{"compound": "a-HfO2 (6.7 OH/nm²)", "system": "reaction Hf(NEtMe)4 → HfC12H32N4(H)* (in which the surface's O-H bond parts, with what it took from the surface in brackets; Hf(NEtMe)4 = tetrakis(ethylmethylamido)hafnium) at a full inhibitor layer of ethanol (bound by EtOH + OH* → C2H5O* + H2O; 5.9 per nm²), less one molecule per cell,, 1.19 nm² cell, gas at 10 Pa", "method": "transition-state theory on HSE06-D3(BJ)//r2SCAN+rVV10", "remark": "not checked against measurements; a product has no bond to the surface, and might desorb; an unconfirmed saddle; crowded by its periodic images; one patch of a glass that a learned potential made; the product can fall back, so it assumes a further step that takes 1 s; with estimated vibrations", "lg(r_net / s⁻¹) per site, competing pathways excluded, T = 150 °C": -14.4, "lg(r_net / s⁻¹) per site, competing pathways excluded, T = 250 °C": -15.2, "lg(r_net / s⁻¹) per site, competing pathways excluded, T = 350 °C": -15.7}
{"compound": "bare TiN(100)", "system": "bis(cyclopentadienyl)nickel adsorbed, 1.16 nm² cell", "method": "transition-state theory on rev-vdW-DF2//r2SCAN+rVV10", "remark": "not checked against measurements; the adsorbed molecule has a nearly broken bond", "k_B T² d ln k_des/dT for molecular desorption at 250 °C [eV]": 1.88, "decadic logarithm of the molecular desorption rate constant in s⁻¹ at 150 °C": -5.6, "decadic logarithm of the molecular desorption rate constant in s⁻¹ at 250 °C": -1.3, "decadic logarithm of the molecular desorption rate constant in s⁻¹ at 350 °C": 1.6, "decadic logarithm of the molecular desorption rate constant in s⁻¹ at 450 °C": 3.7}